Calculated properties

With PBE0-D3(BJ)//ωB97X-D3(BJ), we obtain for the gas-phase dissociative electron attachment e⁻ + HMe-amd → Me-amd⁻ + H (parent molecule: N,N'-dimethylacetamidine) (remark: not checked against measurements) a thermodynamic energy threshold E_thr at 0 K of 2.32 eV.
With r2SCAN-D4//ωB97X-D3(BJ), we obtain for the gas-phase dissociative ionization e⁻ + Bi(OMe) → Bi + OCH3⁺ (rearranged) + 2 e⁻ (remark: not checked against measurements) a thermodynamic energy threshold E_thr at 0 K of 9.53 eV.
With ωB97M-V//ωB97X-D3(BJ), we obtain for the gas-phase ion-pair formation e⁻ + TeH(OSiMe3) → TeH⁻ + OSiMe3⁺ (rearranged) + e⁻ (remark: not checked against measurements) a thermodynamic energy threshold E_thr at 0 K of 6.56 eV.
With CCSD(T)//ωB97X-D3(BJ), we obtain for the gas-phase dissociative electron attachment e⁻ + OsO2Cl2 → OsOCl2 + O⁻ (remark: not checked against measurements; some of this molecule's thresholds have a large triples correction) a thermodynamic energy threshold E_thr at 0 K of 3.35 eV.
Calculations on the gas-phase ion-pair dissociation e⁻ + CFClBr → CFBr⁺ + Cl⁻ + e⁻ with PBE0-D3(BJ)//ωB97X-D3(BJ) (remark: not checked against measurements) yield a thermodynamic energy threshold E_thr at 0 K of 8.96 eV.
Calculations on the reaction TiF4(PH3)(g) + e⁻ → TiF4(g) + PH3⁺(g) + 2e⁻ with B2GP-PLYP-D3(BJ)//ωB97X-D3(BJ) (remark: not checked against measurements) yield a thermodynamic energy threshold E_thr at 0 K of 9.95 eV.
With PBE0-D3(BJ)//ωB97X-D3(BJ), we obtain for the loss of Cl⁻ from TaCl4(NC4H8) on gas-phase electron attachment to leave neutral TaCl3(NC4H8) (ligand: pyrrolidino) (remark: not checked against measurements) a thermodynamic energy threshold E_thr at 0 K of 0.37 eV.
With CCSD(T)//ωB97X-D3(BJ), we obtain for the loss of Cl⁻ from TiH2Cl2 on gas-phase electron attachment to leave neutral TiH2Cl (remark: not checked against measurements; some of this molecule's thresholds have a large triples correction) a thermodynamic energy threshold E_thr at 0 K of 0.95 eV.